First-principles data

Within r2SCAN+rVV10, wurtzite AlN with oxygen substituted on 6.25% of anion sites and a compensating cation-vacancy concentration of 2.08% of cation sites ((0001) film at -1% biaxial strain, Al47N45O3 cell) is found to have a mean Bader charge of Al of 2.50 e.

Within r2SCAN+rVV10, nonpolar layered hexagonal Al₀.₇₅Sc₀.₂₅N with its layers held flat and beryllium substituting for 2.08% of the cations and oxygen for 2.08% of the anions (stress-free, one quasi-random Al35Sc12BeN47O cell) is found to have a mean Bader charge of Al of 2.52 e, a mean Bader charge of Sc of 1.88 e, a mean Bader charge of Be of 1.75 e, a mean Bader charge of N of -2.36 e and a mean Bader charge of O of -1.67 e.

Within r2SCAN+rVV10, calcium- and hafnium-codoped wurtzite Al₀.₆₇Sc₀.₃₃N, with 4.17% and 4.17% of cation sites occupied, respectively (stress-free, one quasi-random Al28Sc16Hf2Ca2N48 cell) is found to have a mean Bader charge of Al of 2.49 e, a mean Bader charge of Sc of 1.88 e, a mean Bader charge of Hf of 2.32 e, a mean Bader charge of Ca of 1.42 e and a mean Bader charge of N of -2.23 e.

rock-salt AlN co-doped with 4.17 at.% Sr and 4.17 at.% Ti (cation basis) (stress-free, one quasi-random Al44Sr2Ti2N48 cell) was studied in r2SCAN+rVV10, where its mean Bader charge of Al equals 2.54 e, its mean Bader charge of Ti equals 2.11 e, its mean Bader charge of Sr equals 1.35 e and its mean Bader charge of N equals -2.47 e.